Simulation summary

compound, case, theory, remark, "saddle-point energy referenced to the lone neutral dangling bond, a free H2 molecule and a hole at the Si0.25Ge0.75 VBM [eV]", "final-state energy relative to the isolated neutral dangling bond, gas-phase H2 and a hole at the Si0.25Ge0.75 VBM [eV]"
Ge-centred dangling bond with Si₂Ge back-bonds near the SiO2/Si0.25Ge0.75(001) interface with Si0.25Ge0.75 at its own relaxed lattice constant, "0.9 Å into the Si0.25Ge0.75 from interface 1, total charge +1, reaction: Ge-H + H on an anion → bare Ge + H2", r2SCAN, one path at one site in one model; the same calculation in HSE06 missed its lab check, 1.08, 0.56